{"formula": "GaInPAs", "sg": "Pmm2", "xc": "HSE06", "volume per atom [A^3/atom]": 24.2}
{"formula": "MoPt2-type Pt2W", "case": "4 GPa", "xc": "r2SCAN", "lowest ω_opt(Γ) (< 0 if imaginary) [1/cm]": 112.9}
{"formula": "GaSr", "sg": "C2/m", "xc": "r2SCAN+SOC", "volume per atom [A^3/atom]": 34.2}
{"formula": "SrMgNF", "sg": "R3m", "xc": "r2SCAN", "electron effective mass m* [m₀]": 0.38}